crystal & space group & method & Zr-site bond length averaged over the 4 nearest neighbours [Å] \\
\hline
monoclinic zirconium tantalum carbide Zr$_2$TaC$_2$ & C2/c & r2SCAN & 2.331 \\
monoclinic zirconium carbide Zr$_3$C$_2$ & C2/m & r2SCAN & 2.324 \\
monoclinic ZnInGaZrN$_4$ & Pm & r2SCAN & 2.070 \\